According to DFT-PBEsol, Li$_4$Ba$_2$Ca$_2$SbAs$_3$ (#8) (remark: doubtful: it relaxed to a cell whose proportions differ from the given one's by over 8%) has a mean electronic relative permittivity of 10.27 and a long-wavelength refractive index (mean over directions) of 3.205.

At the DFT-r2SCAN level, AgNaSn$_2$F$_6$ (#146) shows a hole mass (harmonic mean over directions) of 2.388 m_e.

At the DFT (LDA) level, FeCo$_2$AlC (#123) (+1% biaxial strain parallel to (100)) shows a net moment of 0.13 μB/atom.

According to PET-OMat-S (machine-learned potential), Sc2SbTe (R-3m) has an energy of formation of -1.05 eV/atom.

According to DFT-r2SCAN, BaScAgTeSe2 (Cmc2_1) has a mean electronic relative permittivity of 7.863 and a long-wavelength refractive index (mean over directions) of 2.804.

At the DFT-PBEsol level, Sr$_2$As$_2$O$_2$Te$_2$Se (#12) shows a volume of 23.2 Å³/atom.

According to DFT-HSE06, CdAs$_2$ (cadmium diarsenide) (#98) (+1.6% axial strain along [001] at fixed cross-section) has a computed smallest direct gap of 1.422 eV, an energy relative to the unstrained cell of 1.842 meV/atom and a uniaxial stress, positive in tension of 1.413 GPa.

At the DFT (LDA) level, Mn2SnTe4 (Cmmm) (remark: not the ground state) shows a lowest optical phonon at the zone centre (negative if imaginary) of 48.71 cm⁻¹.

According to PBEsol+D3(BJ), Al$_3$Ge (#221) has a density of states within about 0.2 eV of the Fermi level of 0.432 states/eV per atom.

At the GFN1-xTB (tight binding) level, ordered Ge$_{0.125}$Si$_{0.875}$ (#115) shows a volume of 22.2 Å³/atom.

At the HLE17 level, Zr$_3$NiO (#63) (under biaxial strain of +1.5% in the (010) plane, other dimensions fixed) shows a computed band gap of 0.00 eV.

According to DFT-r2SCAN, CdHfN2 (P3m1) has a mean electron mass of 0.23 m_e.

At the r²SCAN+D3(BJ) level, Ba$_3$Sn$_2$O$_7$ (#65) (+2% biaxial strain parallel to (001)) shows a mean electronic relative permittivity of 4.040 and a long-wavelength refractive index (mean over directions) of 2.010.

At the DFT (LDA) level, Ca$_2$CdNi$_2$ (#71) shows a lowest optical phonon at the zone centre (negative if imaginary) of 104.0 cm⁻¹.

Experimentally, La2S3 (phase not stated) has a band gap of 2.7 eV. At the r²SCAN+D3(BJ) level, La$_2$S$_3$ (lanthanum sulfide) (#15) shows a computed band gap of 2.38 eV.

At the DFT-r2SCAN level, Ca$_2$Mg$_2$Au$_4$AlGa (#21) (remark: doubtful) shows a density of states within about 0.2 eV of the Fermi level of 0.421 states/eV per atom.